Rh/TiN(111) (Ti-terminated, clean), single adatom was studied in r2SCAN+rVV10 (remark: this method missed its lab check on barriers; the program warned about an electronic state; the slab's magnetism may be an artefact), where its adatom migration barrier for hopping in the most favourable direction equals 0.214 eV.